According to r2SCAN+rVV10, Ga3ITe4 in C2 has an E_f of -0.38 eV atom⁻¹.
At the r2SCAN level, Ga2O3Pd in Pm shows a volume of 11.5 Å³/atom.
At the r2SCAN level, Mg7S24Sc5Ti6 in P-3m1 shows a rigidity modulus of 29 GPa and a modulus of elasticity in tension of 78 GPa.
According to r2SCAN, GeInO6Ru in P-31c has a net magnetization of 0.00 μ_B/atom.
At the HSE06 level, CsF4Pd in C2/c shows a calculated band-gap energy of 1.94 eV.
At the HSE06 level, MnInO(AsO4) in C2/c shows a calculated band-gap energy of 2.27 eV.
According to r2SCAN+rVV10, RuS3Ti in R3c has a volume of 16.6 Å³/atom.
According to r2SCAN+rVV10, SeSi in P-1 has a volume of 23.7 Å³/atom.
According to diffusion Monte Carlo on cohesion (with LDA's fixed nodes), beta-B2O3 has a DMC cohesive energy of 6.72 eV atom⁻¹. As measured, B2O3 (phase not stated) has a cohesive energy of 3145.7 kJ/mol (298.15 K, enthalpy of atomisation at 298 K).
According to r2SCAN+U, AlO3V in R-3 (remark: the magnetic order is undecided) has a largest local moment of 1.49 μ_B and a saturation magnetisation μ_0M_s of 0.00 T.
At the r2SCAN+rVV10 level, Sn2RuSe6 in C2/m shows a calculated direct band gap of 0.31 eV.
According to r2SCAN, CuTiSe2 in Cm has a calculated band-gap energy of 0.00 eV.
At the r2SCAN+U level, layered Li2MnO3 in C2/m (remark: the magnetic order is undecided) shows a net magnetization of 0.00 μ_B/atom.
According to r2SCAN, diamond (C) has a mass density of 3.54 g/cc. Measurements on C (Fd-3m) find a density of 3.52 g/cm³ (diamond, natural).
According to r2SCAN+rVV10, the (01-11) surface plane of Co2Ni in P-3m1 has a work function Φ of 5.06 eV.
According to a learned potential, on a structure that the potential relaxed and DFT didn't, Cs2O7SrTe2 in P3m1 has a volume of the MLFF-optimized structure without DFT optimization of 23.25 Å³/atom, an E_f (MLIP energy and geometry, not DFT-relaxed) of -1.807 eV atom⁻¹ and a ΔE_MLIP vs. competing phases (MLIP-relaxed, not DFT-relaxed) of 61 meV atom⁻¹.
According to r2SCAN+rVV10, O6Sc2SnTi in P-1 has an E_f of -3.24 eV atom⁻¹.
At the r2SCAN+rVV10 level, zinc-blende BeS shows a rigidity modulus of 70 GPa and a modulus of elasticity in tension of 170 GPa.
According to r2SCAN+rVV10, Ag2F4Sr in I4/mmm has an E_f of -2.47 eV atom⁻¹.
According to r2SCAN+rVV10, BiSn in P-3m1 has an E_f of 0.06 eV atom⁻¹.
At the r2SCAN level, the (331) surface plane of BeCo2Ti in Fm-3m (no spin) shows a work function Φ of 4.10 eV.
At the r2SCAN level, Zr2NbAl in P42/mmc shows a volume of 19.9 Å³/atom.
According to r2SCAN, Ca3GaLaSb4 in P-1 has a net magnetization of 0.00 μ_B/atom.
According to r2SCAN+rVV10, Ag2Zn2O3(O2) in C2 has a mass density of 6.04 g/cc, an energy above the convex hull of competing phases of 90 meV atom⁻¹, an E_coh of 3.40 eV atom⁻¹ and an electronic DOS g(EF) of 0.18 per eV per atom.